Calculated properties

AlSb (space group F-43m) doped with O to 1.1×10²¹ cm⁻³ (6.25% substitution of Sb), q = 0 dopants in a periodic supercell, undoped-host r2SCAN+rVV10 lattice parameters, 3m site symmetry, scalar-relativistic | HSE06 on r2SCAN geometries (remark: not checked against measurements; one dopant per cell can't show mixed charge states) | number of free carriers per dopant atom in the host bands: 0.00
2H-phase MoTe2 (P63/mmc) with 2.08% F-for-Te substitution (dopant concentration 5.4×10²⁰ cm⁻³), layered bulk, q = 0 dopants in a periodic supercell, cell fixed at the host r2SCAN+rVV10 lattice, dopant site m, spin-orbit coupling not included | TASK on r2SCAN+rVV10 geometries (remark: not checked against measurements; another form is close in energy, and other methods may prefer it; one dopant per cell can't show mixed charge states) | number of free carriers per dopant atom in the host bands: 0.00
3C-SiC:Tl (F-43m, [Tl] = 1.5×10²¹ cm⁻³, 3.12% of C sites), periodically doped with neutral impurities, r2SCAN cell parameters from before doping, excluding SOC | r²SCAN (remark: not checked against measurements; one dopant per cell can't show mixed charge states) | number of free carriers per dopant atom in the host bands: 0.00
cubic SrTiO3 (Pm-3m) with Ce on 6.25% of the Ti sites (1.0×10²¹ cm⁻³), periodic array of neutral dopants, at the undoped r2SCAN lattice, no spin-orbit coupling | TASK on r2SCAN geometries (remark: not checked against measurements; forms that distort the whole host were lower) | number of free carriers per dopant atom in the host bands: 0.00